Calculated properties

With DFT-r2SCAN, we obtain for AlNbO4 (I-4m2) (started as I-4m2) an average volume per atom of 11.4 A^3/atom.